- cesium indium telluride CsInTe2 (I-4m2, no. 119): r²SCAN hole effective mass (harmonic mean over directions) 0.859 m_0
- Au1 Cl1 F2 Rb1 (C2/m, no. 12): r²SCAN (remark: doubtful) hole effective mass (harmonic mean over directions) 2.592 m_0